Calculated properties

ordered Ga₀.₅In₀.₅As₀.₅Sb₀.₅ (P3m1) / LDA / lowest zone-center optical phonon frequency (negative if imaginary): 38.66 1/cm
strontium titanate (P4mm) / LDA / lowest zone-center optical phonon frequency (negative if imaginary): 53.54 1/cm / orientationally averaged electronic relative permittivity ε_r,∞: 6.386 / orientationally averaged refractive index in the long-wavelength limit: 2.527 / refractive index difference n_e − n_o: -0.001 [experiment: SrTiO3 (cubic, Pm-3m): refractive index 2.41 (mean index); SrTiO3 (perovskite, Pm-3m): electronic permittivity 5.2; SrTiO3 (phase not stated): size of the birefringence 0.001 (single crystal, 99% 18O-substituted, ferroelectric, approximate low-temperature maximum, zero field, rotating analyzer)]